Calculated properties

bond-breaking step H2O* → OH* + H* on iodine-precovered molybdenum (321), 6.3 I nm⁻², lateral cell area: 1.11 nm² / harmonic transition-state theory on rev-vdW-DF2 (remark: this method missed its lab check on clean surfaces' barriers; any barrier to entering the layer is left out) / decadic logarithm of the reactive sticking coefficient at 300 °C in the absence of blocking by the layer -0.7